r2SCAN ΔSCF on r2SCAN+rVV10 geometries gives a C atom (bonded to H and 2 C) of intact adsorbed acetylacetone (enol) on clean MgO(100) (surface coverage 0.71 nm⁻²) (remark: not checked against measurements; at best metastable, as a reacted form is lower) an initial-state part of the C 1s shift (relative to C bonded to H and 2 C in gaseous Hacac) of 0.79 eV.
scalar-relativistic r2SCAN gives the Cr + Pd system (two neutral atoms in free space) (unrestricted formalism, lowest electronic state obtained) a ⟨S**2⟩ at r = 0.6 Å of 2.02, a ⟨S**2⟩ at r = 0.7 Å of 6.03, a ⟨S**2⟩ at r = 0.8 Å of 6.05, a ⟨S**2⟩ at r = 0.9 Å of 6.06, a ⟨S**2⟩ at r = 1 Å of 6.08 and a ⟨S**2⟩ at r = 1.1 Å of 2.30.
ωB97X-D3(BJ) predicts that gaseous SbH2(vinyl)⁺ (doublet, rearranged, cation of: dihydrido(vinyl)antimony) has a distance between the closest pair of antimony and hydrogen atoms of 1.697 angstrom and a distance between the closest pair of antimony and carbon atoms of 2.434 angstrom.
ωB97M-V//ωB97X-D3(BJ) predicts that the reactant complex of the gas-phase silylation Cu(iPr-amd) + SiH4 → Cu(SiH3) + HiPr-amd (singlet; HiPr-amd: N,N'-diisopropylacetamidine, iPr-amd: N,N'-diisopropylacetamidinate) (remark: not checked against measurements) has a ΔH_298 with respect to the isolated reactants of -88.4 kJ mol⁻¹.